Calculated properties

Task: estimate the HISS result for neutral bromine on the chlorine site in Cs₂TeCl₄Br₂ (space group I4/mmm) (cell size N_atoms = 36).
Answer: calculated maximum gap around the Fermi energy 3.240 eV and calculated energy gap between occupied and unoccupied states 3.240 eV

Task: estimate the DFT (PBEsol) result for ZnIn₂SnSb₄ (space group I4̄2m).
Answer: cell volume per atom 32.9 A^3/atom